Calculated properties

formula	space group	method	calculated energy gap of a single layer in vacuum [eV]
Cs2AcSe2	R-3m	r2SCAN+rVV10	0.00
3R-MoTe2	-	r2SCAN+rVV10	1.17